Relaxed structures from a DFT study of Sn on Zn's site in ZnTe (F-43m)

They can include metastable forms and reference structures, such as a clean host or a free molecule. Learned potentials proposed many of the starting structures, and made any amorphous part.

A periodic cell (SnTe108Zn107), relaxed in HSE06:
216
Lattice="0 0 18.3418 0 18.3418 0 -18.3418 0 0" pbc="T T T"
Zn -18.337 0.001 0.005
Zn -12.23 -0.001 0
Zn -6.111 0 -0.001
Zn -15.284 3.061 0.003
Zn -9.17 3.059 0
Zn -3.053 3.062 0.002
Zn -12.232 6.113 0.003
Zn -6.108 6.117 0.002
Zn 0.001 6.115 0.001
Zn -15.286 9.169 0.002
Zn -9.172 9.166 0.005
Zn -3.055 9.171 0
Zn -12.233 12.224 0.003
Zn 0 12.226 0
Zn -15.288 15.278 0.002
Zn -9.171 15.281 -0.001
Te -16.819 1.534 1.523
Te -10.699 1.528 1.528
Te -4.58 1.53 1.524
Te -13.758 4.587 1.53
Te -7.639 4.589 1.524
Te -1.525 4.588 1.531
Te -16.812 7.641 1.53
Te -10.705 7.648 1.523
Te -4.579 7.641 1.529
Te -13.759 10.696 1.531
Te -7.632 10.684 1.512
Te -1.525 10.696 1.528
Te -16.812 13.75 1.53
Te -4.578 13.749 1.523
Te -10.701 13.751 1.524
Te -13.76 16.81 1.524
Te -7.64 16.81 1.527
Te -1.513 16.803 1.512
Zn -3.021 0.004 3.022
Zn -6.109 3.061 3.049
Zn -9.165 6.134 3.037
Zn -9.175 12.192 3.022
Zn -12.232 15.28 3.049
Zn -6.108 15.279 3.048
Zn -15.305 18.336 3.037
Zn -18.339 3.061 3.057
Zn -12.229 3.058 3.053
Zn -15.285 6.114 3.057
Zn -3.053 6.114 3.057
Zn -12.232 9.168 3.057
Zn -6.108 9.169 3.054
Zn 0.001 9.169 3.056
Zn -15.285 12.224 3.057
Zn -3.053 12.224 3.054
Zn -18.34 15.278 3.054
Zn -9.169 18.34 3.051
Te -7.632 13.699 4.53
Te -4.528 16.803 4.53
Te -13.788 1.531 4.554
Te -7.637 1.531 4.576
Te -1.522 1.531 4.582
Te -16.812 4.587 4.584
Te -10.702 4.617 4.554
Te -4.583 4.586 4.585
Te -13.758 7.641 4.584
Te -7.639 7.647 4.582
Te -1.525 7.64 4.583
Te -16.811 10.696 4.583
Te -10.702 10.693 4.582
Te -4.578 10.693 4.58
Te -1.522 13.749 4.58
Te -13.757 13.754 4.585
Te -16.818 16.81 4.582
Te -10.702 16.808 4.576
Zn -6.034 0.013 6.031
Zn -9.184 15.205 6.031
Zn 0 -0.001 6.112
Zn -15.289 3.058 6.113
Zn -9.157 3.106 6.064
Zn -3.05 3.06 6.11
Zn -18.339 6.113 6.11
Zn -12.229 6.118 6.113
Zn -6.109 6.122 6.109
Zn -15.284 9.168 6.11
Zn -9.17 9.171 6.112
Zn -3.053 9.168 6.108
Zn -18.339 12.224 6.108
Zn -12.231 12.221 6.111
Zn -6.107 12.218 6.109
Zn -15.293 15.28 6.11
Zn -3.047 15.278 6.109
Zn -12.277 18.328 6.064
Te -7.431 16.602 7.398
Te -10.844 1.673 7.498
Te -16.814 1.528 7.643
Te -4.579 1.532 7.639
Te -13.788 4.617 7.64
Te -7.637 4.595 7.64
Te -1.522 4.589 7.64
Te -16.819 7.648 7.637
Te -10.699 7.643 7.643
Te -4.58 7.647 7.64
Te -13.76 10.693 7.64
Te -7.641 10.699 7.642
Te -1.512 10.683 7.635
Te -4.536 13.706 7.634
Te -16.818 13.751 7.64
Te -10.703 13.75 7.639
Te -13.765 16.808 7.64
Te -1.528 16.812 7.642
Zn -3.054 0 9.171
Zn -12.277 3.106 9.184
Zn -6.034 3.14 9.158
Zn 0 3.059 9.171
Zn -15.305 6.134 9.176
Zn -9.169 6.12 9.173
Zn -3.021 6.149 9.167
Zn -18.337 9.166 9.17
Zn -12.23 9.171 9.171
Zn -6.111 9.171 9.171
Zn -15.32 12.192 9.167
Zn -9.171 12.225 9.171
Zn -3.025 12.196 9.175
Zn -12.311 15.205 9.158
Zn -6.053 15.224 9.164
Zn -0.001 15.281 9.171
Zn -15.291 18.34 9.173
Sn -9.118 18.289 9.224
Te -13.765 1.531 10.705
Te -1.528 1.529 10.701
Te -16.818 4.589 10.703
Te -10.702 4.594 10.705
Te -4.528 4.641 10.71
Te -13.76 7.647 10.703
Te -7.64 7.644 10.702
Te -1.513 7.659 10.71
Te -16.83 10.684 10.71
Te -10.7 10.699 10.701
Te -4.583 10.697 10.703
Te -13.812 13.699 10.71
Te -7.645 13.761 10.697
Te -1.527 13.754 10.703
Te -16.815 16.81 10.702
Te -4.59 16.816 10.697
Te -7.43 1.773 10.911
Te -10.944 16.601 10.912
Zn -0.001 0 12.231
Zn -15.293 3.061 12.233
Zn -3.047 3.062 12.234
Zn -18.34 6.117 12.234
Zn -12.232 6.122 12.233
Zn -6.108 6.123 12.234
Zn -15.288 9.169 12.234
Zn -9.171 9.171 12.231
Zn -3.056 9.175 12.233
Zn -12.233 12.218 12.234
Zn -6.116 12.23 12.226
Zn -0.004 12.227 12.233
Zn -15.294 15.279 12.234
Zn -3.059 15.287 12.226
Zn -12.311 0.013 12.308
Zn -6.053 0.007 12.289
Zn -9.184 3.14 12.307
Zn -9.178 15.224 12.289
Te -16.818 1.53 13.762
Te -10.703 1.532 13.762
Te -4.535 1.537 13.806
Te -13.757 4.586 13.759
Te -7.632 4.641 13.813
Te -1.522 4.591 13.764
Te -16.812 7.641 13.763
Te -10.701 7.647 13.762
Te -4.578 7.648 13.763
Te -13.762 10.693 13.764
Te -7.639 10.697 13.758
Te -1.529 10.7 13.761
Te -16.819 13.749 13.763
Te -10.708 13.706 13.807
Te -4.587 13.758 13.755
Te -13.812 16.803 13.814
Te -7.645 16.816 13.752
Te -1.527 16.81 13.758
Zn -15.32 0.004 15.321
Zn -9.171 0 15.288
Zn -18.339 3.062 15.289
Zn -12.231 3.06 15.292
Zn -6.107 3.062 15.295
Zn -15.285 6.114 15.288
Zn -9.175 6.148 15.321
Zn -3.053 6.117 15.289
Zn -12.233 9.168 15.289
Zn -6.108 9.175 15.285
Zn 0 9.171 15.287
Zn -15.288 12.224 15.289
Zn -9.167 12.196 15.317
Zn -3.058 12.229 15.284
Zn -12.233 15.278 15.295
Zn -6.116 15.287 15.283
Zn -0.004 15.279 15.285
Zn -3.025 18.337 15.317
Te -13.76 1.531 16.819
Te -7.641 1.529 16.814
Te -1.512 1.536 16.83
Te -16.811 4.588 16.817
Te -10.702 4.589 16.819
Te -4.578 4.591 16.82
Te -13.759 7.64 16.817
Te -1.525 7.643 16.816
Te -7.632 7.659 16.829
Te -16.814 10.696 16.816
Te -10.707 10.683 16.83
Te -4.581 10.7 16.813
Te -13.762 13.749 16.82
Te -7.639 13.754 16.815
Te -1.529 13.751 16.813
Te -16.83 16.803 16.829
Te -10.7 16.812 16.814
Te -4.583 16.81 16.815
Zn -6.109 12.227 18.338
Zn -3.056 15.279 18.338

A periodic cell (SnTe108Zn107, charge +1, net moment 1 μB), relaxed in HSE06:
216
Lattice="0 0 18.3418 0 18.3418 0 -18.3418 0 0" pbc="T T T"
Te -4.724 1.666 1.39
Te -1.388 16.672 1.385
Te -16.798 1.53 1.527
Te -10.704 1.53 1.527
Te -13.752 4.589 1.528
Te -7.669 4.612 1.519
Te -1.526 4.601 1.527
Te -16.809 7.646 1.528
Te -10.706 7.649 1.524
Te -4.587 7.647 1.527
Te -13.749 10.692 1.524
Te -7.646 10.695 1.528
Te -1.527 10.695 1.527
Te -16.786 13.729 1.52
Te -4.588 13.741 1.527
Te -10.703 13.752 1.528
Te -13.752 16.811 1.527
Te -7.658 16.811 1.527
Zn -18.272 3.127 3.017
Zn -6.183 15.216 3.017
Zn -15.265 0 3.057
Zn -9.191 0 3.057
Sn -3.054 -0.002 3.06
Zn -12.228 3.062 3.057
Zn -6.181 3.124 3.098
Zn -15.265 6.134 3.052
Zn -9.19 6.133 3.063
Zn -3.057 6.134 3.057
Zn -18.336 9.171 3.057
Zn -12.228 9.171 3.057
Zn -6.119 9.171 3.057
Zn -15.265 12.208 3.063
Zn -9.191 12.208 3.052
Zn -3.057 12.208 3.057
Zn -18.275 15.218 3.096
Zn -12.228 15.279 3.057
Te -13.752 1.53 4.587
Te -7.658 1.53 4.588
Te -16.785 4.613 4.596
Te -10.703 4.589 4.587
Te -4.587 4.601 4.588
Te -13.749 7.649 4.591
Te -7.646 7.646 4.587
Te -1.527 7.647 4.587
Te -16.809 10.695 4.587
Te -10.706 10.692 4.591
Te -4.587 10.695 4.587
Te -7.67 13.729 4.596
Te -1.526 13.741 4.588
Te -13.752 13.752 4.587
Te -16.798 16.811 4.588
Te -10.703 16.811 4.587
Te -1.387 1.673 4.727
Te -4.729 16.672 4.726
Zn -12.228 0 6.119
Zn -15.271 3.06 6.118
Zn -9.185 3.068 6.125
Zn -18.338 6.128 6.118
Zn -12.228 6.118 6.119
Zn -6.125 6.128 6.125
Zn -15.281 9.171 6.119
Zn -9.175 9.171 6.119
Zn -3.057 9.171 6.119
Zn -18.331 12.214 6.125
Zn -12.228 12.224 6.119
Zn -6.117 12.214 6.118
Zn -15.271 15.274 6.125
Zn -9.185 15.281 6.118
Zn -6.183 0.04 6.183
Zn -3.097 3.127 6.183
Zn -3.018 15.218 6.181
Zn -18.274 18.303 6.181
Te -10.703 1.529 7.647
Te -13.753 4.589 7.647
Te -7.644 4.587 7.645
Te -16.809 7.645 7.647
Te -10.7 7.643 7.645
Te -4.586 7.646 7.647
Te -13.756 10.699 7.645
Te -7.646 10.696 7.647
Te -1.527 10.696 7.646
Te -16.811 13.754 7.645
Te -10.702 13.752 7.647
Te -13.752 16.812 7.646
Te -16.786 1.537 7.67
Te -4.587 1.531 7.658
Te -1.518 4.613 7.67
Te -4.594 13.729 7.67
Te -7.67 16.803 7.67
Te -1.526 16.811 7.658
Zn -9.191 0.005 9.191
Zn -3.057 0 9.19
Zn -18.338 3.061 9.185
Zn -12.227 3.062 9.175
Zn -6.125 3.068 9.185
Zn -15.282 6.117 9.174
Zn -9.175 6.118 9.175
Zn -3.062 6.134 9.191
Zn -18.337 9.171 9.175
Zn -12.228 9.171 9.174
Zn -6.118 9.17 9.175
Zn -15.281 12.224 9.175
Zn -9.174 12.225 9.174
Zn -3.051 12.208 9.191
Zn -18.331 15.274 9.184
Zn -12.228 15.28 9.175
Zn -6.117 15.281 9.185
Zn -15.265 18.336 9.191
Te -13.749 1.533 10.707
Te -7.646 1.53 10.703
Te -1.527 1.53 10.704
Te -16.809 4.589 10.703
Te -10.7 4.588 10.7
Te -4.586 4.589 10.703
Te -13.755 7.643 10.701
Te -7.645 7.643 10.7
Te -1.523 7.649 10.707
Te -16.81 10.699 10.7
Te -10.7 10.698 10.701
Te -4.59 10.692 10.707
Te -13.756 13.753 10.7
Te -7.646 13.752 10.703
Te -1.527 13.752 10.703
Te -16.809 16.812 10.703
Te -10.706 16.808 10.706
Te -4.587 16.812 10.704
Zn -18.336 0 12.228
Zn -12.228 0 12.228
Zn -6.119 0 12.228
Zn -15.281 3.062 12.228
Zn -9.175 3.062 12.228
Zn -3.057 3.062 12.228
Zn -18.337 6.118 12.228
Zn -12.228 6.116 12.228
Zn -6.119 6.118 12.228
Zn -15.282 9.171 12.228
Zn -9.173 9.171 12.228
Zn -3.057 9.171 12.228
Zn -18.337 12.224 12.228
Zn -12.228 12.225 12.228
Zn -6.118 12.224 12.228
Zn -15.281 15.28 12.227
Zn -9.175 15.28 12.228
Zn -3.057 15.279 12.228
Te -10.706 1.533 13.75
Te -4.59 7.649 13.75
Te -1.523 10.692 13.75
Te -13.749 16.808 13.75
Te -16.809 1.529 13.753
Te -4.587 1.53 13.752
Te -13.756 4.588 13.756
Te -7.646 4.589 13.754
Te -1.527 4.589 13.753
Te -16.81 7.643 13.756
Te -10.7 7.643 13.756
Te -13.755 10.698 13.756
Te -7.645 10.699 13.756
Te -16.809 13.752 13.753
Te -10.7 13.753 13.756
Te -4.586 13.752 13.753
Te -7.646 16.812 13.753
Te -1.527 16.811 13.752
Zn -15.265 0.005 15.265
Zn -3.057 0 15.265
Zn -18.331 3.068 15.271
Zn -12.228 3.062 15.281
Zn -6.117 3.061 15.271
Zn -15.281 6.118 15.281
Zn -9.174 6.117 15.282
Zn -3.051 6.133 15.265
Zn -18.337 9.171 15.281
Zn -12.228 9.171 15.282
Zn -6.119 9.171 15.281
Zn -15.282 12.225 15.282
Zn -9.175 12.224 15.281
Zn -3.062 12.208 15.265
Zn -18.338 15.281 15.271
Zn -12.228 15.28 15.281
Zn -6.125 15.274 15.27
Zn -9.19 18.336 15.265
Te -13.752 1.529 16.81
Te -7.669 1.538 16.787
Te -1.526 1.53 16.798
Te -16.811 4.588 16.811
Te -10.702 4.589 16.81
Te -4.595 4.612 16.787
Te -13.756 7.643 16.811
Te -7.646 7.645 16.81
Te -1.527 7.646 16.81
Te -16.809 10.696 16.81
Te -10.7 10.699 16.811
Te -4.586 10.695 16.81
Te -1.518 13.728 16.786
Te -13.753 13.752 16.81
Te -7.644 13.754 16.811
Te -16.786 16.803 16.786
Te -10.703 16.812 16.81
Te -4.587 16.811 16.797
Zn -18.273 0.04 18.273
Zn -12.228 0 18.336
Zn -15.271 3.068 18.331
Zn -9.185 3.06 18.338
Zn -3.016 3.124 18.274
Zn -18.331 6.128 18.331
Zn -12.228 6.118 18.337
Zn -6.117 6.128 18.338
Zn -15.281 9.17 18.337
Zn -9.175 9.171 18.337
Zn -3.057 9.171 18.336
Zn -18.338 12.214 18.338
Zn -12.227 12.224 18.337
Zn -6.125 12.214 18.331
Zn -3.097 15.215 18.272
Zn -15.271 15.281 18.338
Zn -9.185 15.274 18.331
Zn -6.182 18.301 18.274

A periodic cell (SnTe108Zn107, charge +2), relaxed in HSE06:
216
Lattice="0 0 18.3418 0 18.3418 0 -18.3418 0 0" pbc="T T T"
Zn -12.191 0 0
Zn -6.151 0.001 0
Zn -9.171 3.066 0
Zn -6.125 6.125 0.006
Zn 0 6.151 0
Zn -15.276 9.171 0
Zn -9.171 9.171 0.001
Zn -3.066 9.171 0
Zn -12.218 12.218 0.006
Zn 0 12.191 0
Zn -9.171 15.276 0
Zn -3.131 3.131 0.077
Zn -15.212 15.212 0.079
Te -10.691 1.531 1.531
Te -4.614 1.531 1.53
Te -13.751 4.591 1.539
Te -7.646 4.59 1.528
Te -1.531 4.614 1.531
Te -10.698 7.643 1.53
Te -4.59 7.646 1.528
Te -16.81 7.65 1.531
Te -13.751 10.695 1.529
Te -7.643 10.699 1.53
Te -1.531 10.691 1.531
Te -16.81 13.726 1.532
Te -10.695 13.751 1.529
Te -4.591 13.751 1.539
Te -13.726 16.81 1.532
Te -7.65 16.811 1.531
Te -16.74 1.598 1.602
Te -1.598 16.74 1.602
Zn -9.171 0 3.066
Zn -3.129 0.077 3.129
Zn -12.21 3.059 3.059
Zn -6.139 3.078 3.077
Zn -0.077 3.129 3.129
Zn -15.283 6.132 3.059
Zn -9.172 6.12 3.061
Zn -3.077 6.139 3.077
Zn -12.221 9.169 3.062
Zn -6.12 9.172 3.061
Zn 0 9.171 3.066
Zn -15.263 12.202 3.078
Zn -9.169 12.222 3.062
Zn -3.059 12.21 3.059
Zn -18.263 15.212 3.13
Zn -12.202 15.264 3.078
Zn -6.132 15.283 3.059
Zn -15.212 18.263 3.13
Te -13.751 1.538 4.591
Te -7.646 1.528 4.59
Te -1.53 1.53 4.614
Te -16.803 4.591 4.591
Te -10.698 4.587 4.587
Te -4.589 4.589 4.589
Te -13.754 7.643 4.588
Te -7.643 7.644 4.587
Te -1.528 7.646 4.59
Te -16.813 10.695 4.591
Te -10.698 10.698 4.587
Te -4.587 10.698 4.587
Te -13.751 13.752 4.59
Te -7.643 13.754 4.588
Te -1.538 13.751 4.591
Te -16.81 16.81 4.616
Te -10.695 16.813 4.591
Te -4.591 16.803 4.591
Zn -6.124 0.006 6.124
Zn -15.283 3.059 6.132
Zn -9.172 3.061 6.12
Zn -3.077 3.078 6.138
Zn -12.225 6.117 6.117
Zn -6.121 6.121 6.121
Zn -0.006 6.124 6.124
Zn -15.28 9.169 6.12
Zn -9.171 9.171 6.117
Zn -3.061 9.172 6.12
Zn -18.336 12.218 6.124
Zn -12.22 12.22 6.122
Zn -6.117 12.225 6.117
Zn -15.264 15.264 6.14
Zn -9.169 15.28 6.12
Zn -3.059 15.283 6.132
Zn -12.218 18.336 6.124
Zn 0 0 6.151
Te -10.699 1.53 7.643
Te -4.59 1.528 7.646
Te -13.754 4.587 7.644
Te -7.644 4.587 7.643
Te -1.528 4.59 7.646
Te -16.812 7.643 7.643
Te -10.699 7.643 7.643
Te -4.587 7.644 7.643
Te -13.755 10.698 7.644
Te -7.643 10.699 7.643
Te -1.53 10.699 7.643
Te -16.813 13.751 7.647
Te -10.698 13.755 7.644
Te -4.587 13.755 7.644
Te -13.751 16.813 7.647
Te -7.643 16.812 7.643
Te -16.81 1.531 7.651
Te -1.531 16.811 7.651
Zn -15.276 0 9.171
Zn -9.171 0 9.171
Zn -3.066 0 9.171
Zn -12.222 3.061 9.17
Zn -6.12 3.062 9.171
Zn 0 3.066 9.171
Zn -15.281 6.12 9.169
Zn -9.171 6.118 9.171
Zn -3.061 6.121 9.171
Zn -12.224 9.171 9.171
Zn -6.117 9.171 9.171
Zn 0 9.171 9.171
Zn -15.28 12.222 9.173
Zn -9.171 12.224 9.171
Zn -3.061 12.222 9.17
Zn -12.221 15.28 9.173
Zn -6.12 15.281 9.169
Zn 0 15.276 9.171
Te -13.752 1.528 10.696
Te -7.644 1.53 10.698
Te -1.531 1.532 10.691
Te -16.814 4.59 10.696
Te -10.698 4.587 10.698
Te -4.588 4.588 10.697
Te -13.755 7.644 10.698
Te -7.643 7.643 10.699
Te -1.53 7.644 10.698
Te -16.812 10.699 10.699
Te -10.699 10.699 10.699
Te -4.587 10.699 10.698
Te -13.754 13.754 10.699
Te -7.644 13.755 10.698
Te -1.528 13.752 10.696
Te -16.81 16.811 10.692
Te -10.698 16.812 10.699
Te -4.59 16.814 10.696
Zn -12.218 0.006 12.218
Zn 0 0.001 12.19
Zn -15.265 3.078 12.203
Zn -9.17 3.062 12.221
Zn -3.06 3.06 12.208
Zn -18.336 6.125 12.217
Zn -12.221 6.121 12.221
Zn -6.118 6.118 12.224
Zn -15.281 9.173 12.222
Zn -9.171 9.171 12.224
Zn -3.062 9.171 12.221
Zn -12.225 12.225 12.225
Zn -6.121 12.221 12.221
Zn -0.006 12.218 12.218
Zn -15.283 15.283 12.21
Zn -9.172 15.281 12.222
Zn -3.077 15.265 12.203
Zn -6.125 18.336 12.217
Te -16.811 1.531 13.728
Te -4.593 1.54 13.749
Te -1.54 4.593 13.749
Te -1.531 16.811 13.728
Te -10.696 1.528 13.752
Te -13.752 4.589 13.753
Te -7.644 4.588 13.754
Te -16.814 7.646 13.752
Te -10.698 7.644 13.755
Te -4.588 7.644 13.754
Te -13.754 10.698 13.755
Te -7.644 10.699 13.755
Te -1.528 10.696 13.752
Te -16.803 13.751 13.751
Te -10.698 13.755 13.755
Te -4.589 13.753 13.753
Te -13.75 16.803 13.751
Te -7.646 16.814 13.752
Zn -15.213 0.078 15.213
Zn -18.265 3.131 15.211
Zn -0.077 15.213 15.213
Zn -3.131 18.265 15.211
Zn -9.171 0 15.276
Zn -12.203 3.078 15.264
Zn -6.134 3.06 15.282
Zn -15.265 6.139 15.264
Zn -9.17 6.121 15.28
Zn -3.06 6.134 15.282
Zn -12.222 9.172 15.281
Zn -6.12 9.171 15.28
Zn 0 9.171 15.276
Zn -15.283 12.21 15.283
Zn -9.172 12.222 15.281
Zn -3.077 12.204 15.264
Zn -12.21 15.283 15.283
Zn -6.139 15.265 15.264
Te -1.604 1.604 16.737
Te -16.74 16.74 16.744
Te -13.727 1.531 16.812
Te -7.651 1.531 16.81
Te -16.811 4.614 16.811
Te -10.696 4.59 16.814
Te -4.592 4.593 16.802
Te -13.752 7.646 16.814
Te -7.644 7.644 16.812
Te -1.531 7.651 16.811
Te -16.81 10.691 16.811
Te -10.699 10.699 16.812
Te -4.59 10.696 16.814
Te -1.53 13.728 16.811
Te -13.751 13.751 16.804
Te -7.646 13.752 16.814
Te -10.691 16.811 16.811
Te -4.614 16.812 16.811
Sn -0.003 0.003 18.339
Zn -15.213 3.129 18.265
Zn -12.218 6.124 18.336
Zn -6.124 12.218 18.336
Zn -3.129 15.213 18.265

A periodic cell (SnTe108Zn107, charge +2), relaxed in HSE06:
216
Lattice="0 0 18.3418 0 18.3418 0 -18.3418 0 0" pbc="T T T"
Zn 0.002 12.21 -0.002
Zn -15.267 15.283 -0.002
Te -16.784 1.53 1.527
Te -10.707 1.531 1.526
Te -4.661 1.604 1.453
Te -13.753 4.59 1.529
Te -7.649 4.592 1.517
Te -1.526 4.614 1.527
Te -16.809 7.646 1.529
Te -10.7 7.643 1.527
Te -4.588 7.651 1.526
Te -13.756 10.699 1.527
Te -7.647 10.696 1.529
Te -1.525 10.691 1.526
Te -4.587 13.727 1.527
Te -16.808 13.751 1.519
Te -10.703 13.752 1.529
Te -1.455 16.74 1.459
Te -13.748 16.81 1.526
Te -7.671 16.811 1.526
Zn -18.27 3.129 2.98
Zn -6.185 15.213 2.98
Zn -15.248 0 3.057
Zn -9.208 0 3.057
Sn -3.059 0.003 3.055
Zn -12.228 3.066 3.057
Zn -6.188 3.13 3.134
Zn -15.275 6.124 3.051
Zn -9.182 6.125 3.063
Zn -3.057 6.151 3.057
Zn -18.333 9.171 3.057
Zn -12.228 9.171 3.057
Zn -6.123 9.171 3.057
Zn -15.275 12.218 3.063
Zn -9.181 12.218 3.051
Zn -3.057 12.191 3.057
Zn -18.27 15.213 3.136
Zn -12.228 15.276 3.057
Te -13.748 1.531 4.588
Te -7.671 1.531 4.587
Te -16.807 4.59 4.596
Te -10.703 4.59 4.585
Te -4.587 4.614 4.587
Te -13.755 7.643 4.587
Te -7.647 7.646 4.585
Te -1.525 7.65 4.588
Te -16.808 10.695 4.586
Te -10.7 10.698 4.587
Te -4.588 10.691 4.588
Te -1.525 13.726 4.589
Te -13.752 13.751 4.586
Te -7.647 13.751 4.596
Te -16.783 16.81 4.589
Te -10.707 16.81 4.588
Te -1.455 1.598 4.659
Te -4.655 16.74 4.658
Zn -12.228 0 6.123
Zn -15.267 3.059 6.116
Zn -9.195 3.077 6.134
Zn -18.34 6.131 6.116
Zn -12.229 6.12 6.118
Zn -6.134 6.138 6.134
Zn -15.278 9.169 6.119
Zn -9.177 9.172 6.118
Zn -3.057 9.171 6.123
Zn -18.32 12.202 6.135
Zn -12.226 12.221 6.119
Zn -6.116 12.21 6.115
Zn -15.259 15.264 6.135
Zn -9.188 15.283 6.116
Zn -6.185 0.077 6.185
Zn -3.134 3.129 6.186
Zn -2.978 15.212 6.187
Zn -18.269 18.263 6.186
Te -16.808 1.538 7.648
Te -10.703 1.528 7.647
Te -13.755 4.587 7.644
Te -7.646 4.589 7.646
Te -1.518 4.59 7.648
Te -16.811 7.643 7.645
Te -10.7 7.643 7.644
Te -4.585 7.646 7.647
Te -13.754 10.697 7.644
Te -7.644 10.698 7.644
Te -1.528 10.695 7.648
Te -16.808 13.751 7.647
Te -10.7 13.754 7.644
Te -4.595 13.751 7.648
Te -13.752 16.813 7.648
Te -7.647 16.803 7.648
Te -4.587 1.53 7.671
Te -1.525 16.81 7.673
Zn -9.181 0.006 9.181
Zn -3.057 0 9.208
Zn -12.229 3.061 9.177
Zn -6.134 3.077 9.195
Zn 0.002 3.059 9.189
Zn -15.282 6.117 9.174
Zn -9.178 6.121 9.178
Zn -3.063 6.124 9.181
Zn -18.337 9.169 9.177
Zn -12.228 9.171 9.175
Zn -6.118 9.172 9.177
Zn -15.277 12.22 9.179
Zn -9.174 12.225 9.174
Zn -3.05 12.218 9.181
Zn -18.32 15.264 9.196
Zn -12.226 15.28 9.177
Zn -6.116 15.283 9.189
Zn -15.275 18.335 9.181
Te -13.756 1.53 10.7
Te -7.647 1.528 10.703
Te -1.525 1.531 10.708
Te -16.811 4.587 10.7
Te -10.701 4.587 10.7
Te -4.585 4.59 10.703
Te -13.756 7.642 10.7
Te -7.644 7.644 10.7
Te -1.527 7.643 10.7
Te -16.811 10.697 10.701
Te -10.699 10.699 10.7
Te -4.586 10.699 10.7
Te -13.754 13.754 10.701
Te -7.644 13.754 10.7
Te -1.528 13.751 10.704
Te -16.808 16.813 10.704
Te -10.7 16.812 10.7
Te -4.588 16.81 10.708
Zn -18.333 0 12.228
Zn -12.228 -0.001 12.228
Zn -6.123 0 12.228
Zn -15.279 3.061 12.227
Zn -9.177 3.061 12.228
Zn -3.057 3.066 12.228
Zn -18.337 6.12 12.227
Zn -12.228 6.117 12.228
Zn -6.118 6.12 12.228
Zn -15.281 9.171 12.228
Zn -9.174 9.171 12.228
Zn -3.056 9.171 12.228
Zn -18.337 12.221 12.23
Zn -12.228 12.224 12.228
Zn -6.118 12.222 12.227
Zn -15.278 15.28 12.23
Zn -9.177 15.28 12.226
Zn -3.057 15.276 12.228
Te -4.588 1.531 13.748
Te -1.526 16.81 13.749
Te -16.809 1.528 13.753
Te -10.7 1.53 13.755
Te -13.755 4.587 13.755
Te -7.645 4.588 13.755
Te -1.529 4.59 13.753
Te -16.812 7.643 13.755
Te -10.7 7.643 13.756
Te -4.587 7.643 13.755
Te -13.756 10.699 13.756
Te -7.644 10.698 13.755
Te -1.527 10.698 13.756
Te -16.811 13.754 13.756
Te -10.7 13.755 13.755
Te -4.585 13.752 13.753
Te -13.755 16.812 13.756
Te -7.647 16.813 13.753
Zn -3.057 0 15.248
Zn -15.275 0.006 15.275
Zn -18.322 3.077 15.26
Zn -12.227 3.061 15.279
Zn -6.116 3.059 15.265
Zn -15.278 6.121 15.278
Zn -9.174 6.118 15.281
Zn -3.051 6.125 15.274
Zn -18.337 9.172 15.279
Zn -12.228 9.171 15.281
Zn -6.118 9.17 15.279
Zn -15.282 12.225 15.282
Zn -9.178 12.221 15.278
Zn -3.063 12.218 15.275
Zn -18.34 15.283 15.267
Zn -12.229 15.28 15.279
Zn -6.134 15.265 15.26
Zn -9.182 18.336 15.274
Te -13.753 1.528 16.809
Te -7.649 1.54 16.807
Te -1.526 1.53 16.785
Te -16.809 4.589 16.81
Te -10.701 4.588 16.811
Te -4.597 4.592 16.807
Te -13.755 7.644 16.812
Te -7.645 7.644 16.811
Te -1.529 7.646 16.809
Te -16.811 10.698 16.812
Te -10.701 10.698 16.812
Te -4.585 10.696 16.809
Te -13.755 13.754 16.812
Te -7.646 13.752 16.81
Te -1.518 13.75 16.808
Te -16.808 16.803 16.808
Te -10.703 16.813 16.809
Te -4.587 16.811 16.785
Zn -12.228 0 18.333
Zn -18.27 0.077 18.27
Zn -15.261 3.077 18.322
Zn -9.19 3.059 18.339
Zn -2.98 3.131 18.268
Zn -18.322 6.138 18.322
Zn -12.227 6.12 18.337
Zn -6.116 6.133 18.339
Zn -15.279 9.172 18.338
Zn -9.177 9.17 18.337
Zn -3.057 9.171 18.333
Zn -12.229 12.222 18.338
Zn -6.134 12.204 18.322
Zn -3.134 15.213 18.27
Zn -9.195 15.265 18.321
Zn -6.188 18.265 18.268
